DFT results

At the MACE-MPA-0 (machine-learned potential) level, TaNbO5 (Pmn21) (-1% uniaxial strain along [010]) shows an energy relative to the unstrained cell of 1.019 meV/atom and a uniaxial stress, positive in tension of -2.364 GPa.
According to PBEsol, ordered Sn0.2Si0.3Ge0.5 (Imm2) (+3% uniaxial deformation along [010]) has an energy relative to the unstrained cell of 7.349 meV/atom and a uniaxial stress, positive in tension of 3.249 GPa.
At the PET-MAD-S 1.6 (machine-learned potential) level, TiAl (P2/m) (applied [001]–[010] shear of +1.5%) shows an energy relative to the unstrained cell of 0.877 meV/atom and a shear stress of 1.128 GPa.
According to SevenNet-l3i5 (machine-learned potential), Mg2SnSiN4 (C2) ((001)-plane biaxial strain: +3.6%) has an energy relative to the unstrained cell of 24.65 meV/atom and a mean in-plane stress, positive in tension of 8.513 GPa.
At the PBEsol level, HgZn3S2Te2 (P3m1) (-1.5% biaxial strain parallel to (0001), zero out-of-plane strain) shows an energy relative to the unstrained cell of 4.710 meV/atom and a mean in-plane stress, positive in tension of -1.933 GPa.
At the PET-OMat-S (machine-learned potential) level, HfO2 (P42/nmc) (-1% biaxial strain in the (001) plane) shows an energy relative to the unstrained cell of 4.052 meV/atom and a mean in-plane stress, positive in tension of -5.846 GPa.
At the MACE-MPA-0 (machine-learned potential) level, Li8HfO6 (R-3) (+3% uniaxial deformation along [0001]) shows an energy relative to the unstrained cell of 3.924 meV/atom and a uniaxial stress, positive in tension of 4.512 GPa.
At the CHGNet 0.3.0 (machine-learned potential) level, ordered Sn0.5Si0.5O2 (Cmmm) ((001)-plane biaxial strain: +3%) shows an energy relative to the unstrained cell of 17.98 meV/atom and a mean in-plane stress, positive in tension of 9.035 GPa.
At the optB88-vdW level, BiNbTe4 (Imma) (-1% biaxial strain in the (010) plane) shows an energy relative to the unstrained cell of 0.899 meV/atom and a mean in-plane stress, positive in tension of -0.403 GPa.
At the MACE-MPA-0 (machine-learned potential) level, SrPb (Cmcm) (ε = +2% along [100], all other strain components zero) shows an energy relative to the unstrained cell of 2.420 meV/atom and a uniaxial stress, positive in tension of 1.034 GPa.
At the PBE+D3(BJ) level, CuSbPCl (P3m1) (-2.25% biaxial strain in the (0001) plane) shows an energy relative to the unstrained cell of 7.218 meV/atom.
According to PBEsol+D3, wurtzite ZnSe (P63mc) ((10-10)-plane biaxial strain: -2.4%) has an energy relative to the unstrained cell of 8.574 meV/atom and a mean in-plane stress, positive in tension of -2.646 GPa.
According to LDA, A7 Sb ((0001)-plane biaxial strain: +2%) has an energy relative to the unstrained cell of 7.297 meV/atom and a mean in-plane stress, positive in tension of 1.980 GPa.
At the PBEsol level, ordered Si0.5Ge0.5 (R3m) ((0001)-plane biaxial strain: +0.5%) shows an energy relative to the unstrained cell of 0.634 meV/atom and a mean in-plane stress, positive in tension of 0.946 GPa.
At the PW91 level, CePd2Si2 (I4/mmm) (-2.4% biaxial strain parallel to (001), zero out-of-plane strain) (remark: doubtful: it includes the strain energy of another functional's geometry) shows an energy relative to the unstrained cell of 50.90 meV/atom.
At the PET-OMat-S (machine-learned potential) level, VTiCN (R3m) (-2% uniaxial deformation along [1-100]) shows an energy relative to the unstrained cell of 4.498 meV/atom and a uniaxial stress, positive in tension of -7.781 GPa.
According to PET-OMat-S (machine-learned potential), Ba2SrTi3O9 (P4/mmm) (-3% uniaxial deformation along [100]) has an energy relative to the unstrained cell of 9.343 meV/atom and a uniaxial stress, positive in tension of -8.027 GPa.
At the PET-OMAD-S (machine-learned potential) level, LaSO (Cmce) (-2.25% biaxial strain parallel to (001), zero out-of-plane strain) shows an energy relative to the unstrained cell of 11.17 meV/atom and a mean in-plane stress, positive in tension of -3.942 GPa.
At the PBE+D3(BJ) level, trigonal SbI3 (+3% biaxial strain parallel to (0001), zero out-of-plane strain) shows an energy relative to the unstrained cell of 6.755 meV/atom and a mean in-plane stress, positive in tension of 0.826 GPa.
According to SevenNet-l3i5+D3(BJ) (machine-learned potential), Pb2HfZrO6 (P4mm) (+1.6% biaxial strain in the (110) plane) has an energy relative to the unstrained cell of 5.637 meV/atom and a mean in-plane stress, positive in tension of 3.680 GPa.
At the SevenNet-l3i5+D3(BJ) (machine-learned potential) level, Zr3GeO8 (I-42m) (ε = +1% along [100], all other strain components zero) shows an energy relative to the unstrained cell of 1.119 meV/atom and a uniaxial stress, positive in tension of 3.228 GPa.
According to PBE, ZrWMo2N4 (P-3m1) ((11-20)-plane biaxial strain: -0.5%) has an energy relative to the unstrained cell of 1.258 meV/atom and a mean in-plane stress, positive in tension of -3.369 GPa.
According to PET-MAD-S 1.6 (machine-learned potential), NbMoCu3Al3 (Pm) (applied [100]–[010] shear of +3%) has an energy relative to the unstrained cell of 4.645 meV/atom and a shear stress of 3.566 GPa.
At the PET-OMAD-S (machine-learned potential) level, La2O2Se (P-3m1) (+1% biaxial strain in the (10-10) plane, other dimensions held) shows an energy relative to the unstrained cell of 1.992 meV/atom and a mean in-plane stress, positive in tension of 1.639 GPa.
According to PW91, SnGeSi6 (P-42m) (+1.5% uniaxial strain along [110]) has an energy relative to the unstrained cell of 2.044 meV/atom and a uniaxial stress, positive in tension of 1.937 GPa.
At the PET-OMat-S (machine-learned potential) level, a 2D form of SnCdSSe (biaxially strained in plane by +1.6%) shows an energy relative to the unstrained cell of 1.698 meV/atom and a mean in-plane stress, positive in tension of 0.337 N/m.
According to GFN1-xTB (tight binding), ordered Zr0.125Ti0.875N (P2/m) (+3.6% uniaxial deformation along [001]) has an energy relative to the unstrained cell of 11.16 meV/atom and a uniaxial stress, positive in tension of 9.820 GPa.
At the PBE level, hexagonal CrSi2 (+3% uniaxial deformation along [0001]) shows an energy relative to the unstrained cell of 10.71 meV/atom and a uniaxial stress, positive in tension of 9.532 GPa.
According to PBE, SnGe5 (C2/m) (+1% biaxial strain parallel to (001), zero out-of-plane strain) has an energy relative to the unstrained cell of 1.850 meV/atom and a mean in-plane stress, positive in tension of 1.240 GPa.
According to PET-OMat-S (machine-learned potential), Hf6ZrN7 (C2/m) ((001)-plane biaxial strain: +2.4%) has an energy relative to the unstrained cell of 18.91 meV/atom and a mean in-plane stress, positive in tension of 10.47 GPa.
At the rigid-ion Morse (force field) level, MgZn3O4 (I-42m) (-1.2% biaxial strain in the (001) plane) shows an energy relative to the unstrained cell of 0.845 meV/atom and a mean in-plane stress, positive in tension of -0.987 GPa.
At the rev-vdW-DF2 level, rocksalt BaSe (Fm-3m) ((001)-plane biaxial strain: +2.4%) shows an energy relative to the unstrained cell of 11.88 meV/atom and a mean in-plane stress, positive in tension of 2.035 GPa.